Simulation summary

transition-state theory on RPBE with PBEsol's prefactor run on a single Y adatom on Rh(111) (remark: the same calculation in r2SCAN+rVV10 missed its lab check on barriers) finished: site-to-site jump frequency per path along the easiest direction at 25 °C = 3.2e+09 s⁻¹, site-to-site jump frequency per path along the easiest direction at 100 °C = 1.1e+10 s⁻¹, site-to-site jump frequency per path along the easiest direction at 250 °C = 4.9e+10 s⁻¹
transition-state theory on RPBE with r2SCAN+rVV10's prefactor run on magnesium adatom on tantalum (110) (remark: the same calculation in r2SCAN+rVV10 missed its lab check on barriers) finished: site-to-site jump frequency per path along the easiest direction at 25 °C = 2.9e+10 s⁻¹, site-to-site jump frequency per path along the easiest direction at 100 °C = 6.5e+10 s⁻¹
transition-state theory on RPBE with r2SCAN+rVV10's prefactor run on isolated Co adatom on Ag(111) under 3% biaxial tensile strain (remark: not checked against measurements; only a scale, as the barrier is under 3 kT) finished: site-to-site jump frequency per path along the easiest direction at 25 °C = 5.4e+11 s⁻¹, site-to-site jump frequency per path along the easiest direction at 100 °C = 7.2e+11 s⁻¹, site-to-site jump frequency per path along the easiest direction at 250 °C = 1e+12 s⁻¹, site-to-site jump frequency per path along the easiest direction at 400 °C = 1.2e+12 s⁻¹
transition-state theory on r2SCAN+rVV10 run on isolated Pt adatom on Au(111) under 1.5% biaxial compressive strain (remark: not checked against measurements; only a scale, as the barrier is under 3 kT) finished: site-to-site jump frequency per path along the easiest direction at 250 °C = 1.4e+11 s⁻¹, site-to-site jump frequency per path along the easiest direction at 400 °C = 2.5e+11 s⁻¹